Simulation summary

- CdZn3Se2Te2 in Pm, +2.4% biaxial strain in the (001) plane: SevenNet-0 (machine-learned potential) cell volume per atom 28.7 Å^3/atom
- Al5NP4 in Imm2, +1.6% uniaxial strain along [010]: GGA-PBE cell volume per atom 18.5 Å^3/atom